DFT results

Li4CuNBrCl in Imm2 ((010) in-plane biaxial strain of -0.5%) was studied in PET-OMat-S+D3(BJ) (machine-learned potential), where its volume per atom equals 15.4 Å^3/atom.
Li3TlI4 in Cmmm was studied in PET-MAD-S 1.6+D3(BJ) (machine-learned potential), where its ΔHf equals -1.37 eV atom⁻¹.
Within r2SCAN, TiAl in Fd-3m is found to have a volume per atom of 16.3 Å^3/atom.
Within MS1, Mg3Y in Pm-3m is found to have a density of states N(E) averaged over approximately EF ± 0.2 eV of 0.755 states/eV per atom, an average Fermi velocity of 5.208 10⁵ m/s, an intraband plasma frequency ωp (isotropic average) of 5.035 eV and an orientationally averaged ρλ figure of merit of 11.75 10⁻¹⁶ Ω m².
MgHf2Au3 in P4/mmm was studied in SevenNet-l3i5 (machine-learned potential) (remark: without LO-TO splitting), where its maximum zone-center phonon frequency (no LO-TO splitting) equals 228 1/cm.
Within PBEsol, ZrPbO4 in Cmmm is found to have a bulk elastic modulus of 169 GPa.
Within EV93, Al2BN2P in Imm2 is found to have an electron band mass of 0.35 mₑ.
CdHgSe2 in P3m1 (2 + 2 superlattice) was studied in r2SCAN (remark: doubtful), where its lattice thermal conductivity at 300 K, averaged over x, y and z equals 0.975 W/(m·K) and its average κL at 300 K (isotopically pure) equals 0.980 W/(m·K).
Within PBEsol, Ag2ZnSiO4 in Pc (+1% [001] uniaxial strain, lateral dimensions fixed) (remark: without LO-TO splitting) is found to have a maximum zone-center phonon frequency (no LO-TO splitting) of 892 1/cm.
Within PBEsol, rock-salt AlP in Fm-3m is found to have a highest phonon frequency at q = 0 for the cell used in the calculation of 315.4 1/cm.
Within PBEsol, LaLuCu2O2Se2 in P4mm (remark: doubtful) is found to have a static εr of 21.2.
Ti3RuAl2N2 in P3m1 was studied in PBEsol, where its volume per atom equals 12.9 Å^3/atom.
Within PBEsol, Ti4W5 in P-3m1 is found to have a lowest optical phonon frequency at Γ (imaginary shown as negative) of 79.06 1/cm.
AgAu in Pmma was studied in r2SCAN (remark: without LO-TO splitting), where its maximum zone-center phonon frequency (no LO-TO splitting) equals 154 1/cm.
magnesium gallium selenide (MgGa2Se4) in R-3m was studied in rVV10, where its bulk elastic modulus equals 36 GPa.
Mg3La in Pm-3m was studied in PET-OMat-S (machine-learned potential), where its lowest optical phonon frequency at Γ (imaginary shown as negative) equals 124.2 1/cm.
Within MACE-MPA-0 (machine-learned potential), ScInAl2O6 in P-3m1 is found to have a volume per atom of 10.9 Å^3/atom.
Nb2W3Mo4 in P-3m1 was studied in r2SCAN+SOC, where its density of states N(E) averaged over approximately EF ± 0.2 eV equals 0.428 states/eV per atom.
Within r2SCAN, YScTe in P4/nmm is found to have a lattice parameter a of 4.239 Å, a cell parameter along the c axis of 8.376 Å, a density ρ of 5.771 g/cc, a mean distance to the closest neighbouring atom of 3.049 Å and an average distance between Y and its 5 nearest neighbours of 3.133 Å.
Within MS2, MoCu2 in Fd-3m is found to have a density of states N(E) averaged over approximately EF ± 0.2 eV of 0.860 states/eV per atom.
Within r2SCAN, RbBa2TlI6 in R3 (remark: without LO-TO splitting) is found to have a maximum zone-center phonon frequency (no LO-TO splitting) of 100 1/cm.
ordered In0.5Al0.5P0.25Sb0.25As0.5 in Pm was studied in DD-PBE0+SOC, where its theoretical bandgap equals 0.97 eV.
Within HSEsol, CaYCuZn in F-43m is found to have a lowest optical phonon frequency at Γ (imaginary shown as negative) of 72.14 1/cm.
Within PBEsol, MgCd3Zn2Se6 in P1 (remark: doubtful) is found to have a static εr of 10.2.